Computed values

Formula  Space group  Case  Theory  Remark  CBM effective mass [m0]  experimental value
Li8SnPbO8  Amm2  -  PBEsol  -  0.53  -
PbCd3SeTe3  R3m  -  PBEsol  -  0.13  -
Rb3K2LiAs2  R-3m  -  TASK  -  0.29  -
Sc4SnSb2Se  I-42m  -  HSE06  doubtful  1.39  -
BeMn3Te4  P-4m2  -  r²SCAN  -  2.42  -
AlGa4NP4  P1  (001) plane strained biaxially by -2.4%  PBEsol  -  0.34  -
BaSr2CaS4  Cmmm  -3% biaxial strain in (001), no Poisson relaxation  PBEsol  doubtful  0.39  -
C10H10O2S2  C2/c  (010) plane strained biaxially by +1.5%  HSE06+D3  -  2.52  -
Cs2AuBi  Cmcm  -  HSE06  -  0.22  -
Hf2PtS2Se4  Cm  -1% uniaxial strain along [001]  HSE06+D3(BJ)  -  1.27  -
Cd3Zn5S4Se4  P3m1  pressurized to 2 GPa  r²SCAN  -  0.16  -
MgSiAsP  P1  P1 ordering, 58% unlike pairs  SCAN  -  0.35  -
C16H48Ge4Ga2P2  P-1  -  r²SCAN+D3(BJ)  doubtful  0.51  -
C10Br8N2  P2_1/c  pressurized to 2 GPa  r²SCAN+D3(BJ)-ATM  -  1.84  -
corundum-type indium sesquioxide  -  sheared by +2.25% between the [0001] and [1-100] axes  r²SCAN  doubtful: the differences between the cells may be largely numerical noise or rounding  0.19  unstrained In2O3 (Ia-3): electron mass = 0.3 m_e (crystalline)
aluminium monosulfide  Cmcm  at the lattice parameters of GaS  LDA  doubtful  0.48  -
Mg2Al2CdS6  C2/m  -  SCAN  -  0.37  -
titanium orthosilicate  Cmmm  -  WC  -  0.83  -
cubic lead hafnium oxide  Pm-3m  -  PBEsol  -  0.26  -
beta-cristobalite silicon dioxide  I-42d  sheared by +6.75% between the [100] and [001] axes  HSE06  -  0.56  SiO2 (amorphous): electron mass = 0.5 m_e (film, tunnelling effective mass, thermally grown thin oxide, Fowler-Nordheim tunnelling)
SrNiSO6  P312  (0001) plane strained biaxially by +0.5%  HSE06  -  2.75  -
C5H7Br2N5  Pnma  -  rVV10  -  2.39  -
InSc4N5  I4/m  -  optB88-vdW  -  0.55  -
β-germanium(IV) nitride  -  -  MS0  -  0.24  -